Calculations on a Ga atom (neighbours O at 1.82, 1.84, 1.84 and 1.87 Å; nearest metal Ga at 3.08 Å; 4.58 Å from the defect) at an O vacancy holding one H (charge 0; as H on metal; the missing O was bonded to 1 In, 1 Ga and 1 Zn; nearest metals In at 1.5 Å, Ga at 1.8 Å, Zn at 2.2 Å, Zn at 3.4 Å and Zn at 3.5 Å) in low-density amorphous InGaZnO<sub>4</sub> (5.24 g/cm³) with r2SCAN (remark: not checked against measurements; a learned potential made the glass; this method's Ga and In couplings were 30 to 70% too small in two measured radicals; the isotropic part lacks core polarization; this form is never the stable one in HSE06) yield an isotropic hyperfine parameter for ⁶⁹Ga of 84.4 MHz, a ⁶⁹Ga principal HFCC (smallest in magnitude) of 80.6 MHz, an intermediate-magnitude principal value of the ⁶⁹Ga hyperfine tensor of 81.1 MHz and a ⁶⁹Ga hyperfine tensor eigenvalue of greatest magnitude of 91.5 MHz.